unpassivated, adsorbate-free Si(001) surface, 2×1, reaction Ge2H6(g) → Ge2H5* + H* (dissociative adsorption) at the two atoms of one dimer (bare Si and bare Si), 2.36 nm² surface cell by transition-state theory on r²SCAN+rVV10 (remark: this method missed its lab check on barriers) -> log10 of the rate constant of crossing the barrier in s⁻¹ (from the adsorbed state, 800 °C) 10.8, log10 of the rate constant of crossing the barrier in s⁻¹ (from the adsorbed state, 1000 °C) 11.0
OH-functionalized amorphous SiO2 at 4.1 OH/nm², etch step (*O)3SiF + HF(g) + iPrOH(g) → (*O)2SiF2 + *OH + CH3(CH(CH3)(OH))(g) (HF breaking the Si-O back bond, with iPrOH as the proton's relay), at the silicon atom that originally has one 1.58 Å Si-F bond and 1.60, 1.61 and 1.63 Å Si-O bonds, losing the 1.61 Å bond, 1.45 nm² per cell by transition-state theory on HSE06-D3(BJ)//r²SCAN+rVV10 (remark: r2SCAN+rVV10 missed its lab check on barriers; one patch of a glass that a learned potential made; one site of one small amorphous model; the reference surface relaxed to a lower form; the surface is metastable, as it has a lower form) -> log10 of the rate constant of crossing the barrier in s⁻¹ (from the adsorbed state, 25 °C) -4.3, log10 of the rate constant of crossing the barrier in s⁻¹ (from the adsorbed state, 250 °C) 2.7, log10 of the rate constant of crossing the barrier in s⁻¹ (from the adsorbed state, 600 °C) 6.4
Si0.5Ge0.5(001)-(2×1) at the Si in-plane lattice parameter (ε = −2.0%), otherwise clean, reaction SiH2CH3* → SiH(CH3)* + H* (decomposition of an adsorbed fragment; the group's H moves to a surface Si atom that is three or more bonds from its site, and its Si atom bonds to a surface Ge atom that is two bonds from its site) at the two atoms of one dimer (Si-SiH2CH3 and Si-H), 2.36 nm² surface cell by transition-state theory on r²SCAN+rVV10 (remark: this method missed its lab check on barriers; a spin crossing wasn't calculated; a state with two lone dangling bonds may have a lower, spin-polarized form; a structure isn't fully relaxed; one random arrangement of the alloy) -> log10 of the rate constant of crossing the barrier in s⁻¹ (from the start of the path, 400 °C) 6.1, log10 of the rate constant of crossing the barrier in s⁻¹ (from the start of the path, 600 °C) 7.7, log10 of the rate constant of crossing the barrier in s⁻¹ (from the start of the path, 800 °C) 8.7, log10 of the rate constant of crossing the barrier in s⁻¹ (from the start of the path, 1000 °C) 9.4
GaN(0001), with OH on three in four of the top Ga atoms and H2O on the rest, reaction O-H* + MoO2Cl2 → O-MoO2Cl* + HCl (first ligand exchange), 1.05 nm² surface cell by transition-state theory on ωB97M-V//r²SCAN+rVV10 (remark: r2SCAN+rVV10 missed its lab check on barriers; a higher saddle may lie on the way; a lower path may exist; other bonds change too; the polar slab has an unscreened field) -> log10 of the rate constant of crossing the barrier in s⁻¹ (from the adsorbed state, 400 °C) 0.2